DFT results

Task: estimate the DFT-r2SCAN result for Ca15CoS16 (I4/mmm).
Answer: Debye sound velocity 4.40 km/s, maximum sound velocity over all directions 7.16 km/s, lowest elastic wave velocity along any direction 3.65 km/s, longitudinal acoustic impedance of the polycrystalline aggregate 18.0 MRayl and Cahill minimum thermal conductivity κ_min at 300 K 0.89 W/mK